Computed values

When SnHf3CGe3 [P3m1] is calculated with MS-B86bl, the V/N is 24.7 Å³ per atom.
We ran BEEF-vdW on SrMgZn3 [I-4m2] and found that its density of electronic states g(E) within roughly 0.2 eV on either side of the Fermi level is 0.548 states/eV per atom.
When YTi2Al4 [I4/mmm] is calculated with DFT-LDA, the V/N is 17.4 Å³ per atom.
We ran DFT-LDA on BeCdSeTe [Pmm2] and found that its V/N is 24.2 Å³ per atom.
We ran DFT-LDA on BaMgZnGa2 [I-4m2] and found that its calculated band gap is 0.00 eV.
When TlIn2H3F6 [C2/m] is calculated with DFT (r2SCAN) (remark: doubtful), the reciprocal of the direction-averaged inverse hole effective mass is 2.299 m_0.
We ran DFT (r2SCAN) on KSrHgAs [F-43m] and found that its density is 5.633 g cm⁻³, its average nearest-neighbor distance is 3.377 Å, its unit-cell parameter a is 7.799 Å and its ⟨d_NN⟩ (As site, 8-fold coordination) is 3.377 Å.
When Li2HgSiSe2Te2 [Fmm2] is calculated with DFT (PBEsol), the calculated minimum vertical band gap is 0.506 eV.
We ran DFT (PBEsol) on Y3ZrTi2N6 [C2/m] and found that its K_0 is 220 GPa.
When Ni2PtAg3Bi6 [R-3] (-0.5% biaxial strain in the (0001) plane) is calculated with DFT (PBEsol) (remark: without LO-TO splitting), the highest Γ-point phonon frequency is 170 cm⁻¹.
When Hf2Mo [Cmcm] (ε_[010] = +2%, uniaxial) is calculated with DFT (PBEsol), the lowest zone-centre optic mode frequency (negative when imaginary) is 73.73 cm⁻¹.
When stannite copper cadmium tin sulfide [I-42m] is calculated with PET-OMAD-S (machine-learned potential), the lowest zone-centre optic mode frequency (negative when imaginary) is 60.44 cm⁻¹.